Hf5Re3Hg3 [I4mm]
functional: r²SCAN
signed distance to the hull of all other phases (positive above): 31 meV/atom
D(EF): 0.41 per eV per atom

Ta3P [I-42m]
functional: r²SCAN+rVV10
bulk modulus B0: 237 GPa

AgCuMgSiTe3Se [Pc]
functional: HSE06
calculated Eg^dir: 2.07 eV

CaBiZnO2(PO4) [Pnma]
functional: r²SCAN
calculated energy band gap: 3.76 eV

Ni8Zn3Si13 [R-3]
functional: r²SCAN
enthalpy of formation: -0.36 eV atom⁻¹

Ca2YAgAsBr5 [P3m1]
functional: r²SCAN+rVV10
bulk modulus B0: 22 GPa

Ru3PtAl4(001) [Pmmm]
functional: RPA, on RPBE's structures
RPA adsorption energy of CO: -1.85 eV

Co2AlGe [Fm-3m]
functional: r²SCAN
average volume per atom: 11.5 A^3/atom

AcOF [R-3m]
functional: r²SCAN
G: 48 GPa
Young's modulus of elasticity: 126 GPa

MgFeGe2O6(110) [C2/c]
functional: r²SCAN+U
remark: with the H2O split
E_ads(H2O) on a metal or metalloid ion: -1.16 eV
E_ads(CO) − E_ads(H2O) on a metal or metalloid ion: 0.54 eV

corundum-type In2O3 [R-3c], (0001) surface
functional: r²SCAN
surface formation energy: 1.36 J/m^2

V3P [P42/n]
functional: r²SCAN
enthalpy of formation: -0.74 eV atom⁻¹

Mg12Zn3TcTe16 [I-43m]
functional: r²SCAN+rVV10
remark: the magnetic order is undecided
largest site-resolved magnetic moment: 3.53 Bohr magnetons
saturation magnetisation μ_0M_s: 0.06 T
energy advantage of parallel spin alignment over the best alternative arrangement: -1 meV per magnetic atom

BaY2Te4 [Pnma]
functional: r²SCAN
electronic dielectric permittivity εel (r2SCAN meta-GGA): 7.51

Ca3Ag8PdV16O48 [P4]
functional: r²SCANh
ρ: 4.14 g/cm3
signed distance to the hull of all other phases (positive above): 12 meV/atom

BaLu2Hf4S12 [C2/m]
functional: r²SCAN+rVV10
enthalpy of formation: -2.03 eV atom⁻¹